Calculated properties

| Compound | Case | Functional | Remark | Result |
|---|---|---|---|---|
| gaseous bis(1-dimethylamino-2-methyl-2-propoxo)nickel (Ni(dmamp)2) | N atom (bonded to 3 C and Ni; one of 2 alike), isolated, in vacuum | PBEsol ΔSCF on r2SCAN+rVV10 geometries | its lab check passed, but lacked some of these elements | core-level N 1s binding energy (from the vacuum level, calibrated to one measured line) 405.59 eV; core-level N 1s binding-energy shift (relative to N bonded to 3 H in gaseous NH3) 0.07 eV |
| α-cristobalite SiO2(101) with 4.9 Si-CH3 per nm² | N atom (in N2O; bonded to N, and to C of the surface) of reacted N2O (turned into CH3N2O (with CH3 from the slab, on Si)), coverage 0.61 per nm² | HSE06 ΔSCF on r2SCAN+rVV10 geometries | its lab check passed, but had no case like this; other products may be lower; less sure, as electrons probably drifted into a level that the hole pulls down | core-level N 1s binding energy (from the vacuum level of the adsorbate-free surface, calibrated to one measured line) 405.87 eV |
| OH- and H-passivated Si(100)-2×1 (one of each per dimer, OH lining one side of the row and H the other) | Ru atom (in O3Ru; bonded to 3 O, and to Si of the surface) of reacted RuO4 (split into O2Ru (on Si) and 2 × O (on Si)), adsorbate coverage of 0.85 per nm² | r2SCAN on r2SCAN+rVV10 geometries | other products may be lower | Bader charge of Ru (ground state) 0.26 e |
| elementary step SiH2CH3* → SiHCH3* + H* on the Si-terminated (011) surface of IrSi (axes b < a < c) | - | rev-vdW-DF2 | not checked against measurements | reaction energy (each species adsorbed separately) -0.27 eV |